Crystal	Case	Theory	Remark	Fermi contact term of the ⁶⁹Ga nucleus [MHz]	Smallest-magnitude principal value of the ⁶⁹Ga hyperfine tensor [MHz]	⁶⁹Ga hyperfine tensor eigenvalue of second-largest magnitude [MHz]	Largest-magnitude ⁶⁹Ga A-tensor principal component [MHz]
Ga₂O₃ in the amorphous phase	Ga atom (neighbours O at 1.81, 1.87 and 1.89 Å; H at 1.61 Å; nearest metal Ga at 3.16 Å; 1.61 Å from the defect) at an O vacancy holding one H (charge 0; as H on metal; the missing O was bonded to 3 Ga; nearest metals Ga at 1.8 Å, Ga at 1.9 Å, Ga at 2.1 Å, Ga at 3.1 Å and Ga at 3.3 Å)	LAK on r2SCAN geometries	not checked against measurements; a learned potential made the glass; the isotropic part lacks core polarization; this form is never the stable one in HSE06	808	774	775	875
amorphous In-Ga-O with In:Ga = 1:2	Ga atom (neighbours O at 1.85, 1.86 and 1.89 Å; nearest metal Ga at 2.99 Å; 1.91 Å from the defect) with the most spin in its sphere at an O vacancy (charge +1; the missing O was bonded to 3 Ga; nearest metals Ga at 1.9 Å, Ga at 2.0 Å, Ga at 2.5 Å, In at 3.2 Å and Ga at 3.3 Å)	DFT-r2SCAN	not checked against measurements; a learned potential made the glass; it may ionize in a larger cell; this method's Ga and In couplings were 30 to 70% too small in two measured radicals; the isotropic part lacks core polarization; this form is never the stable one in HSE06	2688	2621	2622	2820
amorphous In-Ga-O with In:Ga = 1:1	Ga atom (neighbours O at 1.82, 1.83 and 1.90 Å; nearest metal Ga at 3.15 Å; 1.87 Å from the defect) with the most spin in its sphere at an O vacancy (charge +1; the missing O was bonded to 3 Ga; nearest metals Ga at 1.9 Å, Ga at 2.1 Å, Ga at 2.3 Å, Ga at 3.3 Å and In at 3.4 Å)	HSE06 on r2SCAN geometries	not checked against measurements; a learned potential made the glass; the structure isn't a minimum in HSE06; it may ionize in a larger cell; this method's Ga and In couplings were 30 to 70% too small in two measured radicals; the isotropic part lacks core polarization; this form is never the stable one in HSE06	1669	1609	1611	1789
amorphous In-Ga-Zn-O (In:Ga:Zn = 10:1:1)	Ga atom (neighbours O at 1.78, 1.80 and 1.86 Å; nearest metal Zn at 3.01 Å; 1.8 Å from the defect) at an O vacancy (charge +1; the missing O was bonded to 2 Ga and 1 Zn; nearest metals Ga at 1.8 Å, Ga at 1.9 Å, Zn at 2.1 Å, Ga at 3.2 Å and In at 3.5 Å)	HSE06 on r2SCAN geometries	not checked against measurements; a learned potential made the glass; it may ionize in a larger cell; this method's Ga and In couplings were 30 to 70% too small in two measured radicals; the isotropic part lacks core polarization; this form is never the stable one in HSE06	603	566	567	678
amorphous Ga-Zn-O with Ga:Zn = 1:1	Ga atom (neighbours O at 1.77, 1.88, 1.90 and 1.92 Å; nearest metal Ga at 2.79 Å; 2.38 Å from the defect) at an O vacancy holding two H (charge +1; as two H on metals; the missing O was bonded to 2 Ga and 1 Zn; nearest metals Ga at 2.0 Å, Zn at 2.0 Å, Ga at 2.4 Å, Zn at 3.1 Å and Ga at 3.2 Å)	HSE06 on r2SCAN geometries	a learned potential made the glass; the structure isn't a minimum in HSE06; this method's Ga and In couplings were 30 to 70% too small in two measured radicals; the isotropic part lacks core polarization; this form is never the stable one in HSE06	-21.7	-17.3	-23.5	-24.3
amorphous Ga-Zn-O with Ga:Zn = 5:1	Ga atom (neighbours O at 1.84, 1.88 and 1.89 Å; H at 1.86 Å; nearest metal Ga at 2.67 Å; 1.53 Å from the defect) at an O vacancy holding one H (charge 0; as H on metal; the missing O was bonded to 3 Ga; nearest metals Ga at 1.5 Å, Ga at 1.8 Å, Ga at 2.1 Å, Ga at 3.2 Å and Ga at 3.7 Å)	LAK on r2SCAN geometries	not checked against measurements; a learned potential made the glass; the isotropic part lacks core polarization; this form is never the stable one in HSE06	640	594	602	725
low-density amorphous InGaZnO₄ (5.53 g/cm³)	Ga atom (neighbours O at 1.85, 1.87, 1.87 and 1.88 Å; nearest metal In at 2.93 Å; 3.9 Å from the defect) at an O vacancy holding two H (charge +1; as two H on metals; the missing O was bonded to 1 Ga and 2 Zn; nearest metals Zn at 1.8 Å, Ga at 2.2 Å, Zn at 2.5 Å, Zn at 3.3 Å and Ga at 3.7 Å)	LAK on r2SCAN geometries	a learned potential made the glass; the structure isn't a minimum in HSE06; the isotropic part lacks core polarization; this form is never the stable one in HSE06	-31.5	-30.2	-31.8	-32.6
amorphous In-Ga-Zn oxide (In:Ga:Zn = 1:3:2)	Ga atom (neighbours O at 1.85, 1.88, 1.89, 2.07 and 2.10 Å; nearest metal Ga at 3.08 Å; 4.73 Å from the defect) at an O vacancy (charge +1; the missing O was bonded to 1 In and 2 Ga; nearest metals Ga at 1.8 Å, Ga at 1.9 Å, In at 2.7 Å, Zn at 3.4 Å and In at 3.5 Å)	LAK on r2SCAN geometries	not checked against measurements; a learned potential made the glass; the isotropic part lacks core polarization; this form is never the stable one in HSE06	58.3	53.7	54.2	67.1
amorphous In-Ga-O with In:Ga = 1:5	Ga atom (neighbours O at 1.78, 1.81 and 1.87 Å; nearest metal Ga at 2.80 Å; 1.93 Å from the defect) at an O vacancy (charge +1; the missing O was bonded to 3 Ga; nearest metals Ga at 1.7 Å, Ga at 1.9 Å, Ga at 2.3 Å, In at 3.5 Å and Ga at 3.7 Å)	DFT-r2SCAN	not checked against measurements; a learned potential made the glass; this method's Ga and In couplings were 30 to 70% too small in two measured radicals; the isotropic part lacks core polarization; this form is never the stable one in HSE06	583	532	539	679
amorphous In-Ga-Zn oxide (In:Ga:Zn = 5:1:6)	Ga atom (neighbours O at 1.86, 1.87 and 1.88 Å; nearest metal Zn at 2.79 Å; 1.86 Å from the defect) with the most spin in its sphere at an O vacancy (charge +1; the missing O was bonded to 1 In, 1 Ga and 1 Zn; nearest metals Zn at 1.7 Å, Ga at 1.9 Å, In at 2.7 Å, Zn at 3.3 Å and Zn at 3.3 Å)	LAK on r2SCAN geometries	not checked against measurements; a learned potential made the glass; it may ionize in a larger cell; the isotropic part lacks core polarization; this form is never the stable one in HSE06	1567	1504	1506	1692
amorphous In-Ga-Zn oxide (In:Ga:Zn = 1:3:6)	Ga atom (neighbours O at 1.83, 1.86, 1.88 and 1.90 Å; nearest metal Zn at 2.94 Å; 4.5 Å from the defect) at an O vacancy (charge +1; the missing O was bonded to 4 Zn; nearest metals Zn at 1.9 Å, Zn at 2.0 Å, Zn at 2.8 Å, Zn at 2.9 Å and Zn at 3.2 Å)	HSE06 on r2SCAN geometries	not checked against measurements; a learned potential made the glass; this method's Ga and In couplings were 30 to 70% too small in two measured radicals; the isotropic part lacks core polarization; this form is never the stable one in HSE06	39.2	37.9	38.1	41.6
amorphous Ga-Zn-O with Ga:Zn = 2:1	Ga atom (neighbours O at 1.86, 1.86, 1.89 and 1.99 Å; nearest metal Ga at 3.05 Å; 3.23 Å from the defect) at an O vacancy (charge +1; the missing O was bonded to 3 Ga; nearest metals Ga at 1.6 Å, Ga at 1.9 Å, Ga at 2.1 Å, Zn at 3.2 Å and Ga at 3.2 Å)	HSE06 on r2SCAN geometries	not checked against measurements; a learned potential made the glass; this method's Ga and In couplings were 30 to 70% too small in two measured radicals; the isotropic part lacks core polarization; this form is never the stable one in HSE06	56.5	53.5	54.1	61.9
amorphous Ga-Zn-O with Ga:Zn = 1:5	Ga atom (neighbours O at 1.84, 1.85 and 1.88 Å; nearest metal Zn at 2.83 Å; 1.7 Å from the defect) with the most spin in its sphere at an O vacancy holding one H (charge 0; as H on metal; the missing O was bonded to 1 Ga and 3 Zn; nearest metals Ga at 1.7 Å, Zn at 2.0 Å, Zn at 2.0 Å, Zn at 2.2 Å and Zn at 3.1 Å)	HSE06 on r2SCAN geometries	not checked against measurements; a learned potential made the glass; this method's Ga and In couplings were 30 to 70% too small in two measured radicals; the isotropic part lacks core polarization; this form is never the stable one in HSE06	1610	1541	1543	1747
amorphous In-Ga-Zn-O (In:Ga:Zn = 1:2:1)	Ga atom (neighbours O at 1.84, 1.87 and 1.95 Å; nearest metal Zn at 2.94 Å; 1.9 Å from the defect) with the most spin in its sphere at an O vacancy (charge +1; the missing O was bonded to 3 Ga; nearest metals Ga at 1.8 Å, Ga at 1.9 Å, Ga at 2.1 Å, Zn at 2.7 Å and Ga at 3.6 Å)	DFT-r2SCAN	not checked against measurements; a learned potential made the glass; this method's Ga and In couplings were 30 to 70% too small in two measured radicals; the isotropic part lacks core polarization; this form is never the stable one in HSE06	2720	2639	2642	2879
amorphous In-Ga-Zn oxide (In:Ga:Zn = 1:4:1)	Ga atom (neighbours O at 1.85, 1.91, 1.92 and 2.03 Å; H at 1.87 Å; nearest metal Ga at 2.86 Å; 1.87 Å from the defect) at an O vacancy holding two H (charge +1; as H2; the missing O was bonded to 1 In and 2 Ga; nearest metals Ga at 2.1 Å, In at 2.5 Å, Ga at 2.6 Å, Ga at 2.9 Å and Ga at 3.4 Å)	DFT-r2SCAN	not checked against measurements; a learned potential made the glass; this method's Ga and In couplings were 30 to 70% too small in two measured radicals; the isotropic part lacks core polarization; this form is never the stable one in HSE06	601	559	563	681
amorphous Ga-Zn-O with Ga:Zn = 1:2	Ga atom (neighbours O at 1.81, 1.86, 1.88 and 1.91 Å; nearest metal Zn at 2.84 Å; 4.48 Å from the defect) at an O vacancy (charge +1; the missing O was bonded to 2 Ga and 1 Zn; nearest metals Ga at 1.7 Å, Zn at 1.9 Å, Zn at 2.5 Å, Ga at 3.2 Å and Zn at 3.6 Å)	HSE06 on r2SCAN geometries	not checked against measurements; a learned potential made the glass; this method's Ga and In couplings were 30 to 70% too small in two measured radicals; the isotropic part lacks core polarization; this form is never the stable one in HSE06	35.8	34.0	34.4	38.9
amorphous In-Ga-Zn-O (In:Ga:Zn = 2:1:1)	Ga atom (neighbours O at 1.84, 1.86 and 1.92 Å; nearest metal In at 3.00 Å; 1.65 Å from the defect) with the most spin in its sphere at an O vacancy (charge +1; the missing O was bonded to 1 In, 1 Ga and 1 Zn; nearest metals Ga at 1.6 Å, In at 2.3 Å, Zn at 2.6 Å, Ga at 3.4 Å and Zn at 3.5 Å)	DFT-r2SCAN	not checked against measurements; a learned potential made the glass; this method's Ga and In couplings were 30 to 70% too small in two measured radicals; the isotropic part lacks core polarization; this form is never the stable one in HSE06	1836	1763	1765	1979
amorphous In-Ga-Zn-O (In:Ga:Zn = 1:1:2)	Ga atom (neighbours O at 1.83, 1.85, 1.86 and 1.94 Å; nearest metal Zn at 2.87 Å; 4.58 Å from the defect) at an O vacancy (charge +1; the missing O was bonded to 1 In, 1 Ga and 2 Zn; nearest metals Zn at 1.8 Å, Ga at 1.9 Å, In at 2.2 Å, Zn at 2.4 Å and In at 3.4 Å)	DFT-r2SCAN	not checked against measurements; a learned potential made the glass; it may ionize in a larger cell; this method's Ga and In couplings were 30 to 70% too small in two measured radicals; the isotropic part lacks core polarization; this form is never the stable one in HSE06	117	114	114	122